{"formula": "platinum copper arsenide (Pt6Cu5As)", "sg": "Immm", "xc": "SevenNet-0 (machine-learned potential)", "formation enthalpy [eV per atom]": -0.21}
{"formula": "Ba3Ta2TiO9", "sg": "P-3m1", "xc": "HSE06", "remark": "doubtful: it includes the strain energy of another functional's geometry", "formation enthalpy [eV per atom]": -3.11}
{"formula": "Fe-Rh-Al compound FeRhAl2", "sg": "P4/mmm", "xc": "GGA-PBEsol", "formation enthalpy [eV per atom]": -0.74}
{"formula": "BiIn2SbTe6", "sg": "Pm", "case": "ultrathin sheet, layer number N = 1", "xc": "rVV10", "formation enthalpy [eV per atom]": -0.11}
{"formula": "indium telluride (In3Te)", "sg": "P4/mmm", "xc": "GGA-PBEsol", "formation enthalpy [eV per atom]": -0.08}
{"formula": "Sc-Au-In compound Sc4Au3In", "sg": "R-3m", "xc": "GGA-PBEsol", "formation enthalpy [eV per atom]": -0.75}
{"formula": "Ba2ThCu2S5", "sg": "C2/m", "xc": "HSE06", "formation enthalpy [eV per atom]": -1.78}
{"formula": "Fe2Ni10AsP", "sg": "I4/mmm", "xc": "WC", "remark": "doubtful: it includes the strain energy of another functional's geometry", "formation enthalpy [eV per atom]": -0.18}
{"formula": "yttrium scandium aluminum nitride (Y2ScAlN4)", "sg": "I-4", "xc": "PET-OMat-S (machine-learned potential)", "formation enthalpy [eV per atom]": -1.46}
{"formula": "AlSnO3", "sg": "P-31m", "xc": "r²SCAN", "formation enthalpy [eV per atom]": -2.37}
{"formula": "Cd8S4SeTe3", "sg": "Cm", "xc": "GGA-PBEsol", "formation enthalpy [eV per atom]": -0.49}
{"formula": "V4InC2As", "sg": "P-6m2", "xc": "r²SCAN+SOC", "remark": "doubtful: it includes the strain energy of another functional's geometry", "formation enthalpy [eV per atom]": -0.56}
{"formula": "Si8Ge5CSn2", "sg": "Pm", "xc": "r²SCAN", "formation enthalpy [eV per atom]": 0.23}
{"formula": "PdAu2Ag5", "sg": "Pbam", "xc": "PET-OMat-S (machine-learned potential)", "formation enthalpy [eV per atom]": -0.08}
{"formula": "CrIr2Rh", "sg": "I4/mmm", "xc": "r²SCAN", "remark": "doubtful: it includes the strain energy of another functional's geometry", "formation enthalpy [eV per atom]": -0.12}
{"formula": "Ba3Rh3CuIr2Sn6", "sg": "F222", "xc": "LDA", "remark": "doubtful: it includes the strain energy of another functional's geometry", "formation enthalpy [eV per atom]": -0.44}
{"formula": "tin selenide (Sn6Se5)", "sg": "C2/m", "xc": "AM05", "remark": "doubtful: it includes the strain energy of another functional's geometry", "formation enthalpy [eV per atom]": -0.31}
{"formula": "aluminum gallium telluride (AlGa3Te10)", "sg": "P1", "xc": "r²SCAN+D3(BJ)", "formation enthalpy [eV per atom]": -0.31}
{"formula": "Nb-V-Sn compound Nb4VSn2", "sg": "R-3m", "xc": "LDA", "remark": "doubtful: it includes the strain energy of another functional's geometry", "formation enthalpy [eV per atom]": -0.05}
{"formula": "Ta-V-W compound TaVW4", "sg": "P4/mmm", "xc": "BEEF-vdW", "remark": "doubtful: it includes the strain energy of another functional's geometry", "formation enthalpy [eV per atom]": -0.08}
{"formula": "Sn2Si5C6Ge", "sg": "R3m", "xc": "r²SCAN", "formation enthalpy [eV per atom]": 0.28}
{"formula": "Hf3Ta2S2Se8", "sg": "Cm", "xc": "r²SCAN+D3(BJ)", "formation enthalpy [eV per atom]": -1.34}
{"formula": "potassium sodium palladium sulfide (KNaPdS2)", "sg": "Cmc2_1", "xc": "HSE06", "formation enthalpy [eV per atom]": -1.01}
{"formula": "AgSnSb", "sg": "Pbca", "xc": "PET-MAD-S 1.6 (machine-learned potential)", "formation enthalpy [eV per atom]": 0.12}
{"formula": "IrCo", "sg": "P-3m1", "xc": "GGA-PBEsol", "formation enthalpy [eV per atom]": 0.07}
{"formula": "dihafnium sulfide", "sg": "P6_3/mmc", "xc": "r²SCAN+SOC", "remark": "doubtful: it includes the strain energy of another functional's geometry", "formation enthalpy [eV per atom]": -1.18}
{"formula": "Ca-Mg-Ag-Au compound CaMgAgAu4", "sg": "I-4m2", "xc": "GGA-PBEsol", "formation enthalpy [eV per atom]": -0.51}
{"formula": "potassium silver hydride (K3AgH4)", "sg": "Imm2", "xc": "GGA-PBEsol", "formation enthalpy [eV per atom]": -0.13}
{"formula": "chalcopyrite ZnGeSb2", "xc": "HSE06", "formation enthalpy [eV per atom]": -0.07}
{"formula": "Hf-Zr compound Hf2Zr7", "sg": "P-62m", "xc": "SCAN+rVV10", "remark": "doubtful: it includes the strain energy of another functional's geometry", "formation enthalpy [eV per atom]": 0.02}
{"formula": "B3P2As", "sg": "P3m1", "xc": "PET-OMat-S (machine-learned potential)", "formation enthalpy [eV per atom]": -0.26}
{"formula": "SiSTe", "sg": "P2_1/c", "xc": "PET-OMat-S+D3(BJ) (machine-learned potential)", "formation enthalpy [eV per atom]": -0.36}